tetragonal Bi2OS2(101) surface [P4/nmm], top layer BiS, then O / r²SCAN+rVV10 / lowest empty surface level below the bottom of the conduction band: 0.49 eV / mean in-plane tensile surface stress: 0.8 N/m
trigonal Sr2H3I(0001) surface [P-3m1], top layer half a plane of I, then Sr / r2SCAN meta-GGA / lowest empty surface level below the bottom of the conduction band: 0.31 eV / mean in-plane tensile surface stress: 0.2 N/m